Calculated properties

Crystal, Space group, Case, Method, Remark, Result
InGaZnO4, "P2/m, No. 10", "O-site N complexed with Zn-site Al, alloy with ordered site occupancy", r2SCAN, Al_Zn–N_O(+5) has rearranged away from the named sites; Al_Zn–N_O(+5) may not be converged; the host may rearrange around Al_Zn–N_O(+5), (+/5+) thermodynamic transition level above the valence band edge -0.50 eV
BaYCuSe3, "Cmcm, No. 63", Y-site Zr, r2SCAN+rVV10 with HSE06 band edges, further charges may be stable, emission bandwidth at 300 K for hole capture by a center of charge 0 0.28 eV